Computed values

Li2AgSb [Cmcm], +2.4% biaxial strain in the (001) plane, other dimensions held by DFT-PBE → energy relative to the unstrained cell 4.449 meV/atom, mean in-plane stress, positive in tension 1.456 GPa
Nb4C2PS [P-6m2], (0001) biaxial strain, ε_∥ = +2.4%, ε_⊥ = 0 by DFT (LDA) → density of states within about 0.2 eV of the Fermi level 0.420 states/eV per atom